Q: What does AM05 give for Ir1 Si1 Ta1 (#62)?
A: The DOS near EF (about ±0.4 eV) is 0.313 states/eV per atom.

Q: What does DFT-PBEsol give for Fe1 Ir1 La1 Si2 (#119)?
A: The lowest optical phonon frequency at Γ (imaginary shown as negative) is 128.8 cm^-1.

Q: What does HSEsol give for ZnWO4 (P2/c)?
A: The calculated maximum bandgap in the neighbourhood of the Fermi energy is 4.417 eV and the calculated energy gap between occupied and unoccupied states is 4.417 eV.

Q: What does PET-OMat-S (machine-learned potential) give for Al4 Cr3 (100) (#139) (6.0 Å thick layer)?
A: The surface energy σ is 2.06 J m⁻².